Simulation summary

Al3CoO6 (R-3c) by r2SCAN+U -> volume 8.5 Å³/atom
HfIn (Cmcm), (010) surface, slab: large by r2SCAN -> adsorption energy of F by r2SCAN -1.22 eV
Sn8Cu9 (Fmm2) by r2SCAN -> net moment 0.00 μB/atom
ZrThO4(111) slab (P21) by r2SCAN (remark: may be polar) -> surface energy 1.23 J/m2
Ti3H (R3m) by r2SCAN -> bulk modulus 122 GPa
Zn2Cd2PSe2Br (Pc) by r2SCAN+rVV10 -> net moment 0.00 μB/atom
NiBaC2 (P4/mmm) by r2SCAN -> density 4.31 g/cm³, cohesive energy 5.60 eV/atom, states at Fermi level 0.131 per eV per atom
PdAuPbP2 (Cmcm) by r2SCAN -> density 9.27 g/cm³, energy above competing phases 91 meV/atom, cohesive energy 3.67 eV/atom, states at Fermi level 0.35 per eV per atom
SnSr2GeO6 (I4/m) by HSE06 -> calculated least direct gap 2.98 eV, calculated band gap with spin-orbit coupling 2.98 eV
ReMoSi3(110) slab (I4mm) by r2SCAN -> surface energy 1.82 J/m2
BiCu24As7S32 (P-42m) by a learned potential, on a structure that the potential relaxed and DFT didn't -> volume by a learned potential, on a structure that it relaxed and DFT didn't 18.26 Å³ per atom, formation energy by a learned potential, on a structure that it relaxed and DFT didn't -0.279 eV per atom, energy above rivals by a learned potential, on a structure that it relaxed and DFT didn't 17 meV per atom
AlFe(100) slab (P21/m) by r2SCAN -> surface energy 1.93 J/m2
SnZr2(10-10) slab (P63/mmc) by r2SCAN -> surface energy 1.64 J/m2
Sc3CO2 (Fddd) by r2SCAN -> density 4.28 g/cm³, energy above competing phases -15 meV/atom, cohesive energy 6.79 eV/atom, states at Fermi level 0.23 per eV per atom
PbGd8O13 (P21/m) by r2SCAN -> energy of formation -3.44 eV/atom
Ga6Ti24Ge6O (P-62m), non-spin-polarized by r2SCAN -> density 5.81 g/cm³, cohesive energy 4.81 eV/atom, states at Fermi level 0.599 per eV per atom
Sn2Ca8Te9 (P-3m1) by r2SCAN -> net moment 0.00 μB/atom
Lu5Si3C(10-11) slab (P63/mcm) by r2SCAN -> work function 2.98 eV
Pd6BaCsSi2 (P6/mmm) by r2SCAN -> volume 24.6 Å³/atom
ordered IrGe0.5Si0.5 (P21) by r2SCAN -> net moment 0.00 μB/atom
RhIrO4 (Cmmm) by r2SCAN -> energy of formation -0.98 eV/atom
CdIr5NiMgB2(103) slab (P2/m), non-spin-polarized by r2SCAN -> surface energy 2.13 J/m2
TiHf2O6 (P42/mnm) by r2SCAN -> shear modulus 112 GPa, Young's modulus 289 GPa
TaSc3C3 (R3m) by r2SCAN+rVV10 -> volume 14.1 Å³/atom
TaPd2 (C2/m) by r2SCAN -> energy of formation -0.45 eV/atom
SnBa3O(100) slab (Imma) by r2SCAN+rVV10 -> surface energy 0.65 J/m2
Ba2(PO4)I (P21/c) by r2SCAN+rVV10 -> net moment 0.00 μB/atom
Bi2Si2O7 (C2/m) by r2SCAN -> net moment 0.00 μB/atom
GdAs23Te12Se24 (Cm) by r2SCAN+D3 -> shear modulus 19 GPa, Young's modulus 46 GPa
Nb6Ta6Cu13O36 (C2/m), compare: mixture by RPBE against the same mixture relaxed again -> energy in RPBE above the mixture of its competing phases 25 meV per atom
Re25Mg4 (I-43m) by r2SCAN -> density 17.84 g/cm³, energy above competing phases 2 meV/atom, cohesive energy 6.75 eV/atom, states at Fermi level 0.49 per eV per atom
Cs12Zn5GeSe12 (P1) by r2SCAN+rVV10 -> bulk modulus 18 GPa